Computed values

[r²SCAN+rVV10] clean m-ZrO2(-111), surface Zr atom (bonded to 6 O, and to As of the adsorbate; 1.1 Å below the adsorbate-free surface's top heavy atom) beside intact adsorbed AsH3, surface coverage 0.75 nm⁻²: Zr-O bond length (min) = 2.06 Å, d_max(Zr–O) = 2.27 Å, Zr(surface)-As(adsorbate) bond distance = 3.02 Å